Relaxed structures from a DFT study of interstitial H at the Al core of the 30° Shockley partial in AlSb (F-43m)

They can include metastable forms and reference structures, such as a clean host or a free molecule. Learned potentials proposed many of the starting structures, and made any amorphous part.

The defect in the perfect supercell (Al288HSb288, charge +1), relaxed in r2SCAN:
577
Lattice="22.7057 -21.4071 0 22.7057 21.4071 0 0 0 17.4789" pbc="T T T"
Sb 22.706 -18.73 0.001
Al 25.229 -17.842 0.001
Sb 17.659 -15.162 0
Sb 25.223 -15.166 0.001
Al 20.182 -14.271 0.001
Al 27.745 -14.279 0.003
Sb 12.614 -11.596 0
Sb 20.179 -11.595 0
Sb 27.736 -11.602 0.002
Al 15.136 -10.703 0
Al 22.7 -10.703 0.001
Al 30.255 -10.719 0.015
Sb 15.136 -8.028 0
Sb 22.697 -8.028 0.001
Sb 30.218 -8.038 0.013
Al 10.093 -7.136 0
Al 17.657 -7.136 0
Al 25.216 -7.133 0.003
Sb 10.093 -4.461 0
Sb 17.659 -4.46 0
Sb 25.222 -4.458 0.001
Sb 40.378 -4.452 0.004
Sb 32.794 -4.439 -0.001
Al 5.051 -3.568 0
Al 12.615 -3.57 0
Al 20.18 -3.567 0
Al 27.741 -3.562 0.004
Al 35.322 -3.556 0.027
Sb 5.048 -0.893 0
Sb 12.615 -0.893 0
Sb 20.181 -0.892 0
Sb 27.748 -0.889 0
Sb 35.321 -0.884 0.001
Sb 42.895 -0.887 0.001
Al 0.007 0.002 0.001
Al 7.571 -0.004 0.001
Al 15.137 -0.003 0
Al 22.703 0.001 0
Al 30.268 0.005 0.002
Al 37.847 0.007 0.004
Sb 7.569 2.673 0.001
Sb 15.138 2.674 0
Sb 22.705 2.676 0
Sb 30.273 2.678 0
Sb 37.843 2.68 0.001
Al 10.092 3.56 0.001
Al 17.661 3.563 0.001
Al 25.227 3.569 0
Al 32.796 3.57 0
Al 40.368 3.571 0.001
Sb 10.091 6.239 0.003
Sb 17.664 6.241 0.002
Sb 25.229 6.244 0
Sb 32.797 6.244 0
Al 12.617 7.119 0.003
Al 20.187 7.133 0
Al 27.752 7.136 0
Al 35.32 7.137 0
Sb 12.622 9.804 0.017
Sb 20.19 9.81 0.002
Sb 27.753 9.811 0
Al 22.714 10.704 0.001
Al 30.276 10.703 0
Sb 22.714 13.379 0.001
Sb 30.276 13.379 0
Al 17.714 14.281 0.016
Al 25.238 14.272 0
Sb 25.233 16.948 0
Al 20.199 17.846 0.002
Al 32.709 -7.098 0.108
Sb 15.189 13.363 0.057
Al 21.446 -17.838 2.186
Sb 21.442 -15.163 2.185
Sb 29.01 -15.167 2.186
Al 16.398 -14.27 2.185
Al 23.964 -14.273 2.186
Sb 16.397 -11.595 2.185
Sb 23.96 -11.597 2.186
Sb 31.529 -11.602 2.19
Al 11.353 -10.704 2.185
Al 18.919 -10.703 2.185
Al 26.479 -10.706 2.19
Sb 11.353 -8.028 2.184
Sb 18.917 -8.028 2.185
Sb 26.468 -8.03 2.191
Sb 34.066 -8.035 2.2
Al 13.875 -7.136 2.184
Al 21.438 -7.134 2.186
Al 28.98 -7.129 2.209
Al 36.581 -7.113 2.205
Sb 6.31 -4.461 2.185
Sb 13.876 -4.461 2.185
Sb 21.441 -4.459 2.185
Sb 29.008 -4.456 2.186
Sb 36.591 -4.447 2.197
Al 8.833 -3.57 2.185
Al 16.397 -3.569 2.185
Al 23.961 -3.565 2.186
Al 31.527 -3.557 2.196
Al 39.118 -3.557 2.19
Sb 1.266 -0.891 2.186
Sb 8.831 -0.894 2.185
Sb 16.398 -0.892 2.185
Sb 23.965 -0.89 2.185
Sb 31.534 -0.885 2.186
Sb 39.109 -0.885 2.187
Al 3.789 -0.001 2.185
Al 11.354 -0.004 2.185
Al 18.92 -0.001 2.185
Al 26.485 0.003 2.186
Al 34.057 0.007 2.188
Al 41.634 0.005 2.186
Sb 3.785 2.675 2.185
Sb 11.353 2.673 2.186
Sb 18.922 2.675 2.186
Sb 26.489 2.678 2.185
Sb 34.059 2.679 2.185
Sb 41.628 2.679 2.185
Al 6.307 3.563 2.186
Al 13.876 3.561 2.186
Al 21.444 3.567 2.185
Al 29.011 3.57 2.185
Al 36.582 3.572 2.186
Sb 13.878 6.239 2.188
Sb 21.446 6.243 2.186
Sb 29.013 6.244 2.185
Sb 36.581 6.246 2.185
Al 8.826 7.126 2.188
Al 16.401 7.129 2.186
Al 23.969 7.135 2.185
Al 31.536 7.136 2.184
Sb 16.403 9.809 2.189
Sb 23.971 9.811 2.186
Sb 31.536 9.811 2.184
Al 11.342 10.693 2.196
Al 18.93 10.7 2.186
Al 26.494 10.704 2.185
Sb 18.945 13.377 2.201
Sb 26.494 13.379 2.185
Al 21.466 14.276 2.19
Al 29.017 14.271 2.185
Sb 21.453 16.95 2.187
Al 23.976 17.842 2.186
Sb 22.707 -18.73 4.37
Al 25.23 -17.84 4.37
Sb 17.659 -15.162 4.37
Sb 25.226 -15.164 4.37
Al 20.181 -14.271 4.37
Al 27.748 -14.274 4.371
Sb 12.614 -11.595 4.37
Sb 20.179 -11.596 4.37
Sb 27.746 -11.597 4.371
Al 15.136 -10.703 4.37
Al 22.7 -10.703 4.371
Al 30.265 -10.705 4.375
Sb 15.135 -8.028 4.369
Sb 22.696 -8.028 4.372
Sb 30.27 -8.029 4.372
Al 10.094 -7.137 4.369
Al 17.656 -7.135 4.369
Al 25.214 -7.133 4.376
Al 32.79 -7.129 4.38
Sb 10.093 -4.461 4.37
Sb 17.658 -4.46 4.37
Sb 25.224 -4.458 4.37
Sb 32.797 -4.456 4.372
Sb 40.373 -4.457 4.372
Al 5.051 -3.568 4.37
Al 12.615 -3.57 4.37
Al 20.18 -3.567 4.37
Al 27.744 -3.563 4.372
Al 35.317 -3.557 4.378
Sb 5.048 -0.893 4.37
Sb 12.615 -0.894 4.37
Sb 20.181 -0.892 4.37
Sb 27.748 -0.889 4.37
Sb 35.321 -0.885 4.371
Sb 42.892 -0.889 4.37
Al 0.005 0.002 4.37
Al 7.571 -0.003 4.37
Al 15.137 -0.003 4.37
Al 22.703 0.001 4.37
Al 30.27 0.005 4.372
Al 37.845 0.006 4.372
Sb 7.569 2.674 4.37
Sb 15.138 2.674 4.371
Sb 22.705 2.677 4.37
Sb 30.273 2.679 4.37
Sb 37.843 2.679 4.37
Al 10.091 3.563 4.37
Al 17.66 3.566 4.37
Al 25.227 3.569 4.37
Al 32.796 3.571 4.37
Al 40.367 3.57 4.37
Sb 10.09 6.24 4.371
Sb 17.662 6.243 4.371
Sb 25.229 6.244 4.37
Sb 32.797 6.245 4.369
Al 12.612 7.13 4.371
Al 20.185 7.134 4.37
Al 27.752 7.136 4.37
Al 35.319 7.137 4.37
Sb 12.614 9.808 4.373
Sb 20.186 9.81 4.372
Sb 27.753 9.811 4.37
Al 15.136 10.702 4.371
Al 22.71 10.703 4.37
Al 30.276 10.703 4.37
Sb 15.142 13.379 4.373
Sb 22.716 13.379 4.374
Sb 30.277 13.379 4.369
Al 17.667 14.277 4.373
Al 25.239 14.272 4.372
Sb 25.234 16.948 4.37
Al 20.192 17.844 4.371
Al 21.446 -17.838 6.555
Sb 21.443 -15.163 6.555
Sb 29.011 -15.165 6.555
Al 16.397 -14.27 6.554
Al 23.965 -14.272 6.555
Sb 16.396 -11.595 6.554
Sb 23.963 -11.596 6.555
Sb 31.533 -11.598 6.555
Al 11.353 -10.703 6.554
Al 18.918 -10.703 6.555
Al 26.483 -10.704 6.555
Sb 11.353 -8.028 6.554
Sb 18.915 -8.028 6.555
Sb 26.485 -8.028 6.555
Sb 34.06 -8.029 6.555
Al 13.875 -7.136 6.554
Al 21.434 -7.134 6.555
Al 29.005 -7.132 6.555
Al 36.581 -7.13 6.555
Sb 6.311 -4.461 6.554
Sb 13.876 -4.461 6.554
Sb 21.441 -4.459 6.555
Sb 29.009 -4.458 6.555
Sb 36.586 -4.457 6.554
Al 8.833 -3.569 6.554
Al 16.397 -3.569 6.555
Al 23.962 -3.565 6.555
Al 31.529 -3.562 6.555
Al 39.109 -3.561 6.554
Sb 1.264 -0.891 6.554
Sb 8.832 -0.893 6.554
Sb 16.398 -0.893 6.555
Sb 23.964 -0.89 6.555
Sb 31.535 -0.888 6.554
Sb 39.107 -0.888 6.554
Al 3.788 -0.001 6.554
Al 11.354 -0.003 6.555
Al 18.92 -0.001 6.555
Al 26.485 0.004 6.555
Al 34.056 0.007 6.554
Al 41.632 0.004 6.554
Sb 3.785 2.675 6.555
Sb 11.353 2.674 6.555
Sb 18.922 2.676 6.555
Sb 26.489 2.678 6.554
Sb 34.058 2.68 6.554
Sb 41.628 2.678 6.554
Al 6.307 3.565 6.555
Al 13.876 3.564 6.555
Al 21.444 3.567 6.555
Al 29.011 3.571 6.554
Al 36.581 3.571 6.554
Sb 13.876 6.242 6.555
Sb 21.446 6.243 6.554
Sb 29.013 6.245 6.554
Sb 36.581 6.245 6.554
Al 8.827 7.131 6.555
Al 16.399 7.134 6.555
Al 23.969 7.135 6.554
Al 31.536 7.137 6.554
Sb 16.4 9.812 6.555
Sb 23.97 9.811 6.554
Sb 31.537 9.811 6.554
Al 11.347 10.702 6.555
Al 18.924 10.704 6.554
Al 26.494 10.703 6.554
Sb 18.926 13.38 6.554
Sb 26.498 13.379 6.554
Al 21.451 14.274 6.554
Al 29.02 14.271 6.554
Sb 21.45 16.949 6.554
Al 23.974 17.841 6.554
Sb 22.707 -18.73 8.739
Al 25.23 -17.84 8.739
Sb 17.659 -15.162 8.739
Sb 25.227 -15.164 8.739
Al 20.181 -14.271 8.739
Al 27.748 -14.274 8.738
Sb 12.614 -11.595 8.739
Sb 20.179 -11.596 8.739
Sb 27.746 -11.597 8.738
Al 15.136 -10.703 8.74
Al 22.7 -10.703 8.738
Al 30.266 -10.705 8.735
Sb 15.135 -8.028 8.74
Sb 22.696 -8.028 8.737
Sb 30.27 -8.028 8.738
Al 10.094 -7.136 8.74
Al 17.656 -7.135 8.74
Al 25.214 -7.133 8.733
Al 32.79 -7.129 8.729
Sb 10.093 -4.461 8.739
Sb 17.658 -4.46 8.74
Sb 25.224 -4.458 8.739
Sb 32.797 -4.456 8.738
Sb 40.373 -4.457 8.737
Al 5.051 -3.568 8.739
Al 12.615 -3.57 8.739
Al 20.18 -3.567 8.739
Al 27.744 -3.563 8.737
Al 35.317 -3.557 8.73
Sb 5.048 -0.893 8.739
Sb 12.615 -0.894 8.739
Sb 20.181 -0.892 8.739
Sb 27.748 -0.889 8.739
Sb 35.321 -0.885 8.738
Sb 42.892 -0.889 8.739
Al 0.005 0.002 8.739
Al 7.571 -0.003 8.739
Al 15.137 -0.003 8.739
Al 22.703 0.001 8.739
Al 30.27 0.005 8.737
Al 37.845 0.006 8.738
Sb 7.569 2.674 8.739
Sb 15.138 2.674 8.739
Sb 22.705 2.677 8.739
Sb 30.273 2.679 8.739
Sb 37.843 2.679 8.739
Al 10.091 3.563 8.739
Al 17.66 3.566 8.739
Al 25.227 3.569 8.739
Al 32.796 3.571 8.739
Al 40.367 3.571 8.739
Sb 10.09 6.24 8.738
Sb 17.662 6.243 8.738
Sb 25.229 6.244 8.739
Sb 32.797 6.245 8.74
Al 12.612 7.13 8.738
Al 20.185 7.134 8.739
Al 27.752 7.136 8.739
Al 35.319 7.137 8.739
Sb 12.615 9.808 8.736
Sb 20.186 9.81 8.738
Sb 27.753 9.811 8.739
Al 15.137 10.702 8.738
Al 22.71 10.703 8.739
Al 30.276 10.703 8.739
Sb 15.142 13.379 8.736
Sb 22.716 13.379 8.735
Sb 30.277 13.379 8.74
Al 17.667 14.277 8.736
Al 25.239 14.272 8.738
Sb 25.234 16.948 8.739
Al 20.192 17.844 8.738
Al 21.446 -17.838 10.924
Sb 21.442 -15.163 10.924
Sb 29.01 -15.167 10.923
Al 16.398 -14.27 10.924
Al 23.964 -14.273 10.923
Sb 16.397 -11.595 10.924
Sb 23.96 -11.597 10.923
Sb 31.529 -11.602 10.919
Al 11.353 -10.704 10.924
Al 18.919 -10.703 10.924
Al 26.479 -10.706 10.92
Sb 11.353 -8.028 10.925
Sb 18.917 -8.028 10.924
Sb 26.468 -8.03 10.919
Sb 34.066 -8.035 10.909
Al 13.875 -7.136 10.925
Al 21.438 -7.134 10.923
Al 28.979 -7.129 10.9
Al 36.581 -7.113 10.905
Sb 6.31 -4.461 10.924
Sb 13.876 -4.461 10.924
Sb 21.441 -4.459 10.924
Sb 29.008 -4.456 10.923
Sb 36.591 -4.447 10.912
Al 8.833 -3.57 10.924
Al 16.398 -3.569 10.924
Al 23.961 -3.565 10.923
Al 31.527 -3.557 10.914
Al 39.118 -3.557 10.919
Sb 1.266 -0.891 10.923
Sb 8.831 -0.894 10.924
Sb 16.398 -0.892 10.924
Sb 23.965 -0.89 10.924
Sb 31.534 -0.885 10.923
Sb 39.109 -0.885 10.922
Al 3.789 -0.001 10.924
Al 11.354 -0.004 10.924
Al 18.92 -0.001 10.924
Al 26.485 0.003 10.923
Al 34.057 0.007 10.921
Al 41.634 0.005 10.923
Sb 3.785 2.675 10.924
Sb 11.353 2.673 10.923
Sb 18.922 2.675 10.924
Sb 26.489 2.678 10.924
Sb 34.059 2.679 10.924
Sb 41.628 2.679 10.924
Al 6.307 3.564 10.924
Al 13.876 3.561 10.924
Al 21.444 3.567 10.924
Al 29.011 3.57 10.924
Al 36.582 3.572 10.923
Sb 13.878 6.239 10.921
Sb 21.446 6.243 10.924
Sb 29.013 6.244 10.924
Sb 36.581 6.246 10.924
Al 8.826 7.126 10.922
Al 16.401 7.129 10.923
Al 23.969 7.135 10.924
Al 31.536 7.136 10.924
Sb 16.403 9.809 10.92
Sb 23.971 9.811 10.923
Sb 31.536 9.811 10.924
Al 11.342 10.693 10.914
Al 18.93 10.7 10.923
Al 26.494 10.704 10.924
Sb 18.945 13.377 10.908
Sb 26.494 13.379 10.924
Al 21.466 14.276 10.919
Al 29.017 14.271 10.924
Sb 21.453 16.95 10.922
Al 23.976 17.842 10.923
Al 32.709 -7.098 13.001
Sb 22.706 -18.73 13.109
Al 25.229 -17.842 13.108
Sb 17.659 -15.162 13.109
Sb 25.223 -15.166 13.108
Al 20.182 -14.271 13.109
Al 27.745 -14.279 13.107
Sb 12.614 -11.596 13.109
Sb 20.179 -11.595 13.109
Sb 27.736 -11.602 13.107
Al 15.136 -10.703 13.109
Al 22.7 -10.703 13.108
Al 30.255 -10.719 13.095
Sb 15.136 -8.028 13.109
Sb 22.697 -8.028 13.109
Sb 30.218 -8.038 13.096
Al 10.093 -7.136 13.109
Al 17.657 -7.136 13.109
Al 25.215 -7.133 13.107
Sb 10.093 -4.461 13.109
Sb 17.659 -4.46 13.109
Sb 25.222 -4.458 13.109
Sb 40.378 -4.452 13.105
Sb 32.794 -4.439 13.11
Al 5.051 -3.568 13.109
Al 12.615 -3.57 13.109
Al 20.18 -3.567 13.109
Al 27.741 -3.562 13.105
Al 35.322 -3.555 13.082
Sb 5.048 -0.893 13.109
Sb 12.615 -0.893 13.109
Sb 20.181 -0.892 13.109
Sb 27.748 -0.889 13.109
Sb 35.321 -0.884 13.108
Sb 42.895 -0.887 13.108
Al 0.007 0.002 13.108
Al 7.571 -0.004 13.109
Al 15.137 -0.003 13.109
Al 22.703 0.001 13.109
Al 30.268 0.005 13.107
Al 37.847 0.007 13.105
Sb 7.569 2.673 13.108
Sb 15.138 2.674 13.109
Sb 22.705 2.676 13.109
Sb 30.273 2.678 13.109
Sb 37.843 2.68 13.108
Al 10.092 3.56 13.108
Al 17.661 3.563 13.109
Al 25.227 3.569 13.109
Al 32.796 3.57 13.109
Al 40.368 3.571 13.108
Sb 10.091 6.239 13.107
Sb 17.664 6.241 13.107
Sb 25.229 6.244 13.109
Sb 32.797 6.244 13.109
Al 12.617 7.119 13.107
Al 20.187 7.133 13.109
Al 27.752 7.136 13.109
Al 35.32 7.137 13.109
Sb 12.622 9.804 13.092
Sb 20.19 9.81 13.107
Sb 27.753 9.811 13.109
Al 15.153 10.679 13.116
Al 22.714 10.704 13.108
Al 30.276 10.703 13.109
Sb 15.189 13.363 13.053
Sb 22.715 13.379 13.108
Sb 30.276 13.379 13.109
Al 17.714 14.281 13.093
Al 25.238 14.272 13.109
Sb 25.233 16.948 13.109
Al 20.199 17.846 13.107
Al 21.449 -17.835 15.294
Sb 21.443 -15.16 15.294
Sb 28.997 -15.177 15.294
Al 16.398 -14.27 15.294
Al 23.965 -14.271 15.294
Sb 16.397 -11.595 15.294
Sb 23.961 -11.596 15.294
Sb 31.488 -11.629 15.294
Al 11.353 -10.704 15.294
Al 18.919 -10.703 15.294
Al 26.481 -10.705 15.294
Sb 33.641 -8.175 15.294
Sb 11.353 -8.028 15.294
Sb 18.917 -8.028 15.294
Sb 26.473 -8.029 15.294
H 35.314 -7.582 15.293
Al 13.875 -7.136 15.294
Al 21.438 -7.135 15.294
Al 28.985 -7.125 15.294
Al 36.992 -6.989 15.294
Sb 6.31 -4.46 15.294
Sb 13.876 -4.461 15.294
Sb 21.441 -4.459 15.294
Sb 29.002 -4.454 15.294
Sb 36.6 -4.383 15.294
Al 8.833 -3.569 15.294
Al 16.398 -3.569 15.294
Al 23.961 -3.565 15.294
Al 31.517 -3.557 15.294
Al 39.148 -3.531 15.294
Sb 1.264 -0.892 15.294
Sb 8.831 -0.893 15.294
Sb 16.398 -0.893 15.294
Sb 23.964 -0.89 15.294
Sb 31.532 -0.886 15.294
Sb 39.117 -0.866 15.294
Al 3.787 -0.004 15.294
Al 11.354 -0.004 15.294
Al 18.92 -0.001 15.294
Al 26.485 0.003 15.294
Al 34.056 0.004 15.294
Al 41.644 0.013 15.294
Sb 3.781 2.671 15.294
Sb 11.353 2.673 15.294
Sb 18.922 2.675 15.294
Sb 26.489 2.677 15.294
Sb 34.059 2.678 15.294
Sb 41.632 2.685 15.294
Al 6.303 3.554 15.294
Al 13.876 3.56 15.294
Al 21.444 3.567 15.294
Al 29.011 3.57 15.294
Al 36.582 3.57 15.294
Sb 13.878 6.24 15.294
Sb 21.447 6.243 15.294
Sb 29.013 6.245 15.294
Sb 36.581 6.245 15.294
Al 8.815 7.098 15.294
Al 16.404 7.121 15.294
Al 23.97 7.136 15.294
Al 31.536 7.136 15.294
Sb 16.416 9.801 15.294
Sb 23.971 9.811 15.294
Sb 31.536 9.811 15.294
Al 11.329 10.561 15.294
Al 18.939 10.702 15.294
Al 26.494 10.704 15.294
Sb 18.936 13.379 15.294
Sb 26.495 13.379 15.294
Al 21.462 14.275 15.294
Al 29.018 14.271 15.294
Sb 21.452 16.949 15.294
Al 23.976 17.84 15.294
Al 15.153 10.679 17.472
